Simulation summary

compound  symmetry  case  theory  remark  result
platinum dialuminide (PtAl₂)  Fm-3m, no. 225  Fe impurity, rich limits set by the pure elements or spontaneous vacancies, ignoring other compounds  DFT (r2SCAN)  this method missed its lab check  activation energy for Al-vacancy-mediated diffusion at equilibrium under Pt-rich conditions, referenced to the most stable site 2.03 eV; equilibrium Ea for Al-vacancy-assisted diffusion from the ground-state site, Al-rich 4.87 eV
AuAl2  Fm-3m  dissolved Mg, rich limits set by the pure elements or spontaneous vacancies, ignoring other compounds  RPBE on r2SCAN geometries  the same calculation in r2SCAN missed its lab check  activation energy for Al-vacancy-mediated diffusion at equilibrium under Au-rich conditions, referenced to the most stable site 1.74 eV; equilibrium Ea for Al-vacancy-assisted diffusion from the ground-state site, Al-rich 2.37 eV
Ni2Al3  P-3m1  dissolved Si, rich limits set by the pure elements or spontaneous vacancies, ignoring other compounds  RPBE on r2SCAN geometries  the same calculation in r2SCAN missed its lab check  activation energy for Al-vacancy-mediated diffusion at equilibrium under Ni-rich conditions, referenced to the most stable site 2.68 eV; equilibrium Ea for Al-vacancy-assisted diffusion from the ground-state site, Al-rich 3.67 eV